HSE06@PBE gives Sr₂SbTaO₆ (space group C2/m, monoclinic) (pressurized to 6 GPa) a computed electronic band gap of 2.27 eV.

GGA-PBEsol gives ScB₄P₅ (space group I4̄, tetragonal) a computed electronic band gap of 0.91 eV.

DD-RSH-CAM gives rubidium zirconium titanium arsenide (Rb₄ZrTiAs₄) (space group I222, orthorhombic) (cell parameters taken from Rb₄ZrTiSb₄) a computed electronic band gap of 1.51 eV.

HSE predicts that Al₄AsSb₃ (space group Pc, monoclinic) has a computed electronic band gap of 1.62 eV.

GGA-PBEsol gives calcium bismuth oxide (CaBi₂O₆) (space group P3̄1m, trigonal) (-0.5% equibiaxial strain in (101̄0)) a computed electronic band gap of 1.08 eV.

LAK gives Co2FeB2 (space group P4/mbm) (remark: doubtful: it relaxed to a cell whose proportions differ from the given one's by over 8%) a computed electronic band gap of 0.00 eV.

r²SCAN predicts that Zr2Ta2Ge3 (space group C2/m) has a computed electronic band gap of 0.00 eV.

GW (G0W0@PBEsol) predicts that strontium lithium oxide (SrLi₂O₂) (space group I4₁/amd, tetragonal) has a computed electronic band gap of 4.71 eV.

BEEF-vdW gives Cd3Be2Se4Te (space group R3m) (remark: doubtful: the gap is so narrow that the bands may be crossed or inverted) a computed electronic band gap of 0.12 eV.

HSE gives Ag₆GeSO₈ (space group I4₁/amd, tetragonal) (-0.5% equibiaxial strain in (001)) a computed electronic band gap of 0.81 eV.

optB88-vdW predicts that the Pt-Rh-Ni-Al compound PtRhNiAl₃ (space group I4/mmm, tetragonal) has a computed electronic band gap of 0.00 eV.

LDA gives strontium chromium sulfide (SrCrS₂) (space group P4/nmm, tetragonal) (cell parameters taken from BaCrS₂) a computed electronic band gap of 0.00 eV.